Calculations on a Cl atom (in Cl4Nb; bonded to Nb) of reacted NbCl5 (split into Cl4Nb (on Hf and O) and Cl (on Hf)) on bare monoclinic HfO2(-111) (coverage 0.76 per nm²) with r2SCAN ΔSCF on r2SCAN+rVV10 geometries (remark: its lab check passed, but had no case like this; other products may be lower) yield a Cl 2p3/2 BE (vs. E<sub>vac</sub> of the adsorbate-free surface, one-point calibration to experiment) of 204.09 eV.